DFT results

Sc3RuIn2 in P-3m1, spin polarisation off | DFT-r2SCAN | crystallographic density D_x 6.44 g/cm^3 | E_coh per atom 4.40 eV atom⁻¹ | total density of states (TDOS) at E_F 0.49 per eV per atom
FeAl(BO3)2 in R-3 | r2SCAN+U | crystallographic density D_x 3.93 g/cm^3 | energy relative to the most stable decomposition products 5 meV per atom
CsCuH2 in C2/c | DFT-r2SCAN | crystallographic density D_x 4.23 g/cm^3 | energy relative to the most stable decomposition products -41 meV per atom | E_coh per atom 2.52 eV atom⁻¹
La4Yb3Rh4Te5 in R-3m | DFT-PBE | crystallographic density D_x 7.64 g/cm^3 | energy relative to the most stable decomposition products -2 meV per atom | E_coh per atom 4.79 eV atom⁻¹ | total density of states (TDOS) at E_F 0.42 per eV per atom
strontium superoxide (SrO4) in I4/mmm | DFT-PBE | crystallographic density D_x 3.18 g/cm^3 | energy relative to the most stable decomposition products 25 meV per atom | E_coh per atom 3.92 eV atom⁻¹ | total density of states (TDOS) at E_F 0.37 per eV per atom
orthorhombic SrSnO3 in Pnma | DFT-PBE | crystallographic density D_x 6.15 g/cm^3 | energy relative to the most stable decomposition products -10 meV per atom | E_coh per atom 5.03 eV atom⁻¹ [measured: density = 6.434 g/cm³ (perovskite, from unit-cell volume)]
GaPO4 in C2 | DFT-PBE | crystallographic density D_x 3.52 g/cm^3 | energy relative to the most stable decomposition products 122 meV per atom | E_coh per atom 5.08 eV atom⁻¹ [measured: GaPO4 (trigonal (quartz form), P3121): density = 3.54 g/cm³ (X-ray density)]
La2Rh2In in P4/mbm | DFT-r2SCAN | crystallographic density D_x 8.50 g/cm^3 | E_coh per atom 5.01 eV atom⁻¹ | total density of states (TDOS) at E_F 0.56 per eV per atom
chromium trioxide (CrO3) in Ama2, spin polarisation off | r2SCAN+U | crystallographic density D_x 2.82 g/cm^3 [measured: CrO3 (orthorhombic, Ama2): density = 2.81 g/cm³]
Mg2MnMoO6 in R3 | DFT-r2SCAN | crystallographic density D_x 4.58 g/cm^3 | E_coh per atom 5.36 eV atom⁻¹
spinel FeGa2O4 | r2SCAN+rVV10 | crystallographic density D_x 5.90 g/cm^3 | E_coh per atom 5.10 eV atom⁻¹
HgZn3 in R-3m | r2SCAN+rVV10 | crystallographic density D_x 9.87 g/cm^3 | E_coh per atom 1.32 eV atom⁻¹ | total density of states (TDOS) at E_F 0.279 per eV per atom
Ta3Te2 in I4/mmm | r2SCAN+rVV10 | crystallographic density D_x 11.86 g/cm^3 | energy relative to the most stable decomposition products 7 meV per atom | E_coh per atom 6.29 eV atom⁻¹ | total density of states (TDOS) at E_F 0.45 per eV per atom
Fe3OsO8 in P-3m1 | r2SCAN+U | crystallographic density D_x 6.29 g/cm^3 | energy relative to the most stable decomposition products 129 meV per atom | total density of states (TDOS) at E_F 0.24 per eV per atom
LiCuSc2Se4 in R-3m | r2SCAN+rVV10 | crystallographic density D_x 5.04 g/cm^3 | energy relative to the most stable decomposition products 30 meV per atom | E_coh per atom 4.66 eV atom⁻¹
Fe3Al2Si3O12 in Cc | r2SCAN+U | crystallographic density D_x 4.31 g/cm^3 | energy relative to the most stable decomposition products -3 meV per atom [measured: Fe3Al2Si3O12 (almandine garnet, Ia-3d): density = 4.312 g/cm³ (from unit cell)]
Sc2Mn3Al in P63/mmc | DFT-r2SCAN | crystallographic density D_x 4.51 g/cm^3 | E_coh per atom 3.82 eV atom⁻¹ | total density of states (TDOS) at E_F 0.611 per eV per atom
TlSrSe2 in R-3m, no spin | r2SCAN+rVV10 | crystallographic density D_x 6.36 g/cm^3 | E_coh per atom 3.65 eV atom⁻¹ | total density of states (TDOS) at E_F 1.122 per eV per atom
ZrOsSi in P-62m | DFT-r2SCAN | crystallographic density D_x 10.75 g/cm^3 | E_coh per atom 7.06 eV atom⁻¹ | total density of states (TDOS) at E_F 0.44 per eV per atom
Mg2CdSb2 in P3m1 | DFT-r2SCAN | crystallographic density D_x 5.08 g/cm^3 | E_coh per atom 2.27 eV atom⁻¹
rhodium triantimonide (RhSb3) in Im-3 | DFT-PBE | crystallographic density D_x 7.55 g/cm^3 | energy relative to the most stable decomposition products -52 meV per atom | E_coh per atom 3.84 eV atom⁻¹ | total density of states (TDOS) at E_F 0.01 per eV per atom [measured: density = 7.9 g/cm³ (skutterudite, 298 K, X-ray density)]
La3Al in Pmmn | DFT-r2SCAN | crystallographic density D_x 6.00 g/cm^3 | energy relative to the most stable decomposition products 26 meV per atom | E_coh per atom 4.08 eV atom⁻¹ | total density of states (TDOS) at E_F 1.06 per eV per atom [measured: La3Al (hexagonal, P63/mmc): density = 5.971 g/cm³ (X-ray density)]
CaCuSi in P63/mmc | DFT-PBE | crystallographic density D_x 3.59 g/cm^3 | energy relative to the most stable decomposition products 24 meV per atom | E_coh per atom 3.72 eV atom⁻¹ | total density of states (TDOS) at E_F 0.97 per eV per atom
NiTi2N3 in P-3m1 | r2SCAN+rVV10 | crystallographic density D_x 5.85 g/cm^3 | E_coh per atom 6.15 eV atom⁻¹ | total density of states (TDOS) at E_F 0.34 per eV per atom
Ca4SbPO in I4mm | r2SCAN+rVV10 | crystallographic density D_x 3.31 g/cm^3 | energy relative to the most stable decomposition products 7 meV per atom | E_coh per atom 4.48 eV atom⁻¹
SnBi2 in P-3m1 | DFT-r2SCAN | crystallographic density D_x 7.82 g/cm^3 | energy relative to the most stable decomposition products 37 meV per atom | E_coh per atom 2.57 eV atom⁻¹ | total density of states (TDOS) at E_F 0.09 per eV per atom
GdB2C in I41/amd | DFT-r2SCAN | crystallographic density D_x 6.84 g/cm^3 | energy relative to the most stable decomposition products 87 meV per atom | E_coh per atom 6.48 eV atom⁻¹ | total density of states (TDOS) at E_F 0.15 per eV per atom
famatinite (Cu3SbS4) | DFT-PBE | crystallographic density D_x 4.58 g/cm^3 | energy relative to the most stable decomposition products -6 meV per atom | E_coh per atom 3.42 eV atom⁻¹ | total density of states (TDOS) at E_F 0.288 per eV per atom [measured: density = 4.687 g/cm³ (famatinite, 299 K, X-ray density)]
CrVF5 in C2/c | r2SCAN+U+rVV10 | crystallographic density D_x 3.69 g/cm^3 | energy relative to the most stable decomposition products 58 meV per atom
RbF2 in I4/mmm | DFT-r2SCAN | crystallographic density D_x 3.46 g/cm^3 | energy relative to the most stable decomposition products 36 meV per atom | E_coh per atom 2.84 eV atom⁻¹
lanthanum aluminate (LaAlO3) in Imma | DFT-PBE | crystallographic density D_x 6.37 g/cm^3 | E_coh per atom 6.68 eV atom⁻¹ [measured: LaAlO3 (perovskite, R-3c): density = 6.532 g/cm³ (from unit-cell volume)]
beta-tin germanium | DFT-r2SCAN | crystallographic density D_x 6.46 g/cm^3 | energy relative to the most stable decomposition products 362 meV per atom | E_coh per atom 3.52 eV atom⁻¹ | total density of states (TDOS) at E_F 0.36 per eV per atom [measured: Ge (Fd-3m): cohesive energy = 377 kJ/mol (heat of atomization); Ge (diamond, Fd-3m): density = 5.32 g/cm³ (298 K)]